DFT results

Within r2SCAN+rVV10 with HSE06 band edges, the SrO-terminated strontium titanate (001)–rhodium (111) interface is found to have an n-type barrier height of 1.38 eV. cubic yttrium hexaboride (110) on hexagonal tantalum disilicide (10-10), lattice match 2 was studied in r2SCAN+rVV10, where its work per unit area to separate the interface into two free surfaces equals 3.19 J m-2, its shortest distance across the interface equals 1.99 Å and its ΔΦ (film relative to the substrate) equals 1.71 eV. P-3m1 Pr2O3(0001) on F-43m ZnS(111)A was studied in r2SCAN+rVV10 with HSE06 band edges (remark: 4f levels left out), where its valence-band edge of the film above that of the substrate equals -1.63 eV and its conduction-band edge of the film above that of the substrate equals 0.159 eV. Within r2SCAN+rVV10, a CdPSe3/tin disulfide heterobilayer is found to have an interface binding energy of 12.3 meV/Å², an interlayer spacing of 3.48 Å and an interface dipole energy of -0.0384 eV. Within r2SCAN+rVV10, cubic palladium (111) on tetragonal titanium aluminide (101) is found to have a work per unit area to separate the interface into two free surfaces of 5.44 J m-2, a shortest distance across the interface of 2.56 Å and a ΔΦ (film relative to the substrate) of 0.858 eV. Within r2SCAN+rVV10 with HSE06 band edges, titanium dioxide (101) (P4_2/mnm) covered by orthorhombic AlInN2 (110) [wurtzite (10-10)] is found to have a valence-band edge of the film above that of the substrate of 1.52 eV and a conduction-band edge of the film above that of the substrate of 0.662 eV. Experimentally, the interface of AlAs with GaAs has a valence band offset of 0.55 eV (GaAs's edge is the higher). Experimentally, the interface of GaAs with AlAs has a conduction band offset of 0.29 eV (AlAs's edge is the higher, 300 K). the gallium arsenide/aluminum arsenide heterojunction (substrate: GaAs0.375P0.625(110)) was studied in HSE06 with spin–orbit coupling, where its conduction-band edge of the second layer above that of the first layer equals -0.414 eV, its valence-band edge of the first layer above that of the second layer equals 0.576 eV, its computed bandgap of the first layer equals 1.44 eV and its computed bandgap of the second layer equals 1.60 eV. Within r2SCAN+rVV10, CsIr2Sb2 (I4/mmm, No. 139) is found to have a work of adhesion W_ad on MgO(001) (r2SCAN+rVV10) of 0.20 J m-2, an interfacial energy with MgO(001) (r2SCAN+rVV10) of 1.49 J m-2 and an adhesion-to-cohesion ratio for contact with MgO(001) at the r²SCAN-rVV10 level of 0.23. monoclinic niobium diantimonide (001)/tetragonal barium molybdate (101), lattice match 2 was studied in r2SCAN+rVV10 with HSE06 band edges (remark: this method failed a lab check: a barrier's change between two metals on one substrate), where its n-type barrier height equals 0.619 eV and its p-type barrier height equals 4.91 eV. hexagonal Ti2AlN (10-10)/cubic cadmium selenide (110) was studied in r2SCAN+rVV10 with HSE06 band edges (remark: this method failed a lab check: a barrier's change between two metals on one substrate), where its n-type barrier height equals -0.398 eV and its p-type barrier height equals 1.79 eV. Within r2SCAN+rVV10, Pm-3m Cu3Au(111) on I4/mmm Gd2BiO2(001), fit 3 is found to have a work per unit area to separate the interface into two free surfaces of 2.77 J m-2, a shortest distance across the interface of 2.79 Å and a ΔΦ (film relative to the substrate) of 0.865 eV. Pnma Sb2S3(100) on P42/mnm MgF2(100) was studied in r2SCAN+rVV10 with HSE06 band edges, where its valence-band edge of the film above that of the substrate equals 5.14 eV and its conduction-band edge of the film above that of the substrate equals -2.71 eV. Within r2SCAN+rVV10, hexagonal tungsten carbide (10-10) on trigonal lanthanum oxide (0001) is found to have a shortest distance across the interface of 1.39 Å and an interface dipole potential of 1.26 eV. Within r2SCAN+rVV10, Pnma Pt2Ge3(100) on I4/mmm Pr2O2Te(101) (remark: this method failed a lab check: work of separation) is found to have a work per unit area to separate the interface into two free surfaces of 1.19 J m-2. Within r2SCAN+rVV10, tetragonal CoGa3 (111) on cubic copper (111) is found to have a work per unit area to separate the interface into two free surfaces of 2.42 J m-2, a shortest distance across the interface of 2.33 Å and a ΔΦ (film relative to the substrate) of -0.315 eV. Within r2SCAN+rVV10, cubic lanthanum monotelluride (100) on cubic lanthanum bismuthide (100) is found to have a work per unit area to separate the interface into two free surfaces of 1.34 J m-2, a shortest distance across the interface of 3.25 Å and a ΔΦ (film relative to the substrate) of -1.08 eV. Within r2SCAN+rVV10 with HSE06 band edges, an indium oxybromide/palladium diselenide heterobilayer is found to have a conduction-band edge of the top layer above that of the bottom layer of -0.605 eV. Within r2SCAN+rVV10, cubic LaRu2 (110) on tungsten (110) (Im-3m) is found to have a work per unit area to separate the interface into two free surfaces of 5.00 J m-2, a shortest distance across the interface of 2.45 Å and a ΔΦ (film relative to the substrate) of -1.39 eV. cubic dirhodium phosphide (100) on cubic tantalum nitride (100) was studied in r2SCAN+rVV10, where its work per unit area to separate the interface into two free surfaces equals 3.76 J m-2, its shortest distance across the interface equals 2.29 Å and its ΔΦ (film relative to the substrate) equals 1.48 eV. I41/amd Sn(101) on R-3m Bi(0001), fit 2 was studied in r2SCAN+rVV10, where its work per unit area to separate the interface into two free surfaces equals 0.570 J m-2, its shortest distance across the interface equals 3.09 Å and its ΔΦ (film relative to the substrate) equals -0.0754 eV. cubic titanium nitride (100) on tetragonal InGaP2 (100) [zincblende (110)] was studied in r2SCAN+rVV10 (remark: this method failed a lab check: work of separation), where its work per unit area to separate the interface into two free surfaces equals 0.907 J m-2. cobalt disilicide on cadmium selenide (10-10) was studied in DFT-r2SCAN, where its interface energy per unit area equals 1.71 J m-2. Within r2SCAN+rVV10, P63/mmc CrSb(10-11) on P42/m PdS(001) (remark: this method failed a lab check: work of separation) is found to have a work per unit area to separate the interface into two free surfaces of 2.14 J m-2. cubic niobium (110) on orthorhombic dicesium trisulfide (110) was studied in r2SCAN+rVV10 (remark: this method failed a lab check: work of separation), where its work per unit area to separate the interface into two free surfaces equals 1.19 J m-2. cubic calcium oxide (100) on cubic gallium antimonide (110) was studied in r2SCAN+rVV10, where its work per unit area to separate the interface into two free surfaces equals 0.384 J m-2, its shortest distance across the interface equals 1.95 Å and its interface dipole potential equals -2.21 eV. Within r2SCAN+rVV10, I4/mmm In(101) on P4/mmm MnPd(001), fit 2 is found to have a work per unit area to separate the interface into two free surfaces of 2.66 J m-2, a shortest distance across the interface of 2.69 Å and a ΔΦ (film relative to the substrate) of -0.597 eV. Y3Si5 on silicon (110) was studied in r2SCAN with HSE06 band edges, where its n-type barrier height equals 0.417 eV and its p-type barrier height equals 0.702 eV. Within r2SCAN+rVV10, tetragonal silver indium selenide (110) on hexagonal tungsten diselenide (0001) is found to have a work per unit area to separate the interface into two free surfaces of 0.228 J m-2, a shortest distance across the interface of 3.28 Å and an interface dipole potential of 0.0769 eV. When Pt on HfO2 is measured, the Schottky barrier for electrons is 3.3 eV (film, from band gap minus valence band offset, XPS) and the Schottky barrier for holes is 2.8 eV (film, valence band top relative to Pt Fermi level, XPS). cubic platinum (111)/cubic hafnium oxide (110), lattice match 3 was studied in r2SCAN+rVV10 with HSE06 band edges (remark: this method failed a lab check: a barrier's change between two metals on one substrate), where its n-type barrier height equals 2.87 eV and its p-type barrier height equals 2.56 eV. Within r2SCAN+rVV10, a WTeS/tungsten ditelluride heterobilayer is found to have an interface binding energy of 17.9 meV/Å², an interlayer spacing of 3.62 Å and an interface dipole energy of 0.137 eV. hexagonal molybdenum diselenide (0001) on monoclinic magnesium metavanadate (001) was studied in r2SCAN+rVV10, where its work per unit area to separate the interface into two free surfaces equals 0.265 J m-2, its shortest distance across the interface equals 3.06 Å and its interface dipole potential equals -0.0438 eV. Within r2SCAN+rVV10, P43212 ZnP2(001) on C2/c BiVO4(010) is found to have a work per unit area to separate the interface into two free surfaces of 0.859 J m-2, a shortest distance across the interface of 2.01 Å and an interface dipole potential of -0.578 eV.